DFT results

1. PbGeS3, neutral Pb monovacancy in a sheet, 20-atom supercell: DFT-PBEsol (remark: doubtful) ionization potential 6.25 eV